Computed values

Formula; Space group; System; Method; Average volume per atom [Å^3/atom]
monoclinic LiCo3O6; C2/m; biaxial ε∥ = +1%, (001) plane; DFT (PBEsol); 9.8
orthorhombic YSc2In2N5; Amm2; -; DFT (PBEsol); 12.5
Ag4Bi; Ccce; -; PW91; 22.1
C14 HfAl2; -; biaxial ε∥ = +1.6%, (0001) plane; PET-MAD-S 1.6 (machine-learned potential); 17.4